Simulation summary

Formula; Symmetry; Case; Theory; Remark; Result
AgInSe2; R-3m; C substituting for Se, 7.14% C; r²SCAN; -; "lattice parameter a 3.924 Å; cell length c 19.63 Å; ⟨d_NN⟩ (dopant site, 6-fold coordination) 2.396 Å; volumetric strain based on volume per atom -3.293 %"
chalcopyrite CuGaS2; -; titanium replacing gallium, with 10% titanium; HSE; -; "lattice parameter a 5.359 Å; cell length c 10.62 Å; ⟨d_NN⟩ (dopant site, 4-fold coordination) 2.359 Å; volumetric strain based on volume per atom 0.590 %"
ZnHfN2; I-42d, no. 122; neutral nitrogen vacancy, 32 atoms/cell; r²SCAN; -; "net spin magnetisation per cell 1 μB; maximum local spin moment 0.053 μB"
ScOF; Pnma; S substituting for O, 1 in 16; MACE-MPA-0+D3(BJ) (machine-learned potential); -; substitution energy E_sub 4.91 eV
HfTe5; Cmcm; Bi substituting for Hf, 1 in 6; vdW-DF3-opt1; -; calculated HOMO-LUMO energy gap ΔE_HL 0.000 eV
GeTiO4; Pmmm, no. 47; -; LAK; -; m_e* 0.75 m_0
YPdAuIn; F-43m, no. 216; (110) surface plane, 9.6 Å slab; rev-vdW-DF2; doubtful: it includes the strain energy of another functional's geometry; surface energy σ 1.17 J/m²
HfTi4NbN6; Pm; Pb substituting for Ti (site 4 of 4), 1 in 8; OFR2; -; density of states within about 0.4 eV of the Fermi energy 0.372 states/eV per atom
Zr3CoSi3; C2/m; -; LDA; -; density of states within about 0.4 eV of the Fermi energy 0.561 states/eV per atom
V2MoSi; P42/mmc, no. 131; hafnium replacing vanadium, site fraction 1/16; GGA-PBEsol; doubtful: the average over energy may be far from the value at the Fermi level itself, and can even change the other way; density of states within about 0.4 eV of the Fermi energy 0.830 states/eV per atom
GaAlBi2; R3m, no. 160; neutral gallium vacancy, 28 atoms/cell; LDA; -; density of states within about 0.4 eV of the Fermi energy 0.329 states/eV per atom
VGaO2; R-3m, no. 166; (11-20) surface plane, 5.5 Å slab; GGA-PBEsol; -; density of states within about 0.2 eV of the Fermi energy 0.393 states/eV per atom